{"formula": "HfIr2In", "sg": "I4/mmm", "xc": "optB88-vdW", "N(E) within ~0.2 eV of E_F [states/eV per atom]": 0.224, "mean carrier speed at the Fermi energy [10⁵ m/s]": 8.737}
{"formula": "Nb3S4", "sg": "P-3m1", "case": "sheet, 1 layer", "xc": "rVV10", "N(E) within ~0.2 eV of E_F [states/eV per atom]": 0.292}
{"formula": "Y3IrNi2Al3", "sg": "P-62m", "xc": "GGA-PBEsol", "N(E) within ~0.2 eV of E_F [states/eV per atom]": 0.793, "Hill shear modulus [GPa]": 34.69, "E_Hill [GPa]": 93.93, "single-crystal elastic constant C11 [GPa]": 142.4, "single-crystal elastic constant C12 [GPa]": 77.18, "single-crystal elastic constant C13 [GPa]": 97.46}
{"formula": "TiNbRu3Al", "sg": "Amm2", "case": "(010) face, 6.4 Å thick", "xc": "rMS-RPBEl", "N(E) within ~0.2 eV of E_F [states/eV per atom]": 0.640}
{"formula": "YTi2Rh3", "sg": "P4/mmm", "case": "(101) surface, 8.8 Å film", "xc": "LDA", "N(E) within ~0.2 eV of E_F [states/eV per atom]": 0.919}
{"formula": "Y2FeCo3", "sg": "P6_3/mmc", "case": "(10-10) face, 8.8 Å thick", "xc": "GGA-PBEsol", "N(E) within ~0.2 eV of E_F [states/eV per atom]": 1.143, "spin polarisation near the Fermi level [%]": -48.81, "highest spin magnetic moment among all atomic sites [μB]": 2.255}
{"formula": "AuCu2In4", "case": "(100) thin film, thickness: approx. 11 Å, indexing: ordered cell, substitution: Cd for outermost In", "xc": "vdW-DF2", "N(E) within ~0.2 eV of E_F [states/eV per atom]": 0.421}
{"formula": "CoPt", "sg": "R3m", "case": "(11-20) face, 5.3 Å thick", "xc": "r²SCAN", "N(E) within ~0.2 eV of E_F [states/eV per atom]": 0.905, "spin polarisation near the Fermi level [%]": -36.36, "highest spin magnetic moment among all atomic sites [μB]": 2.250}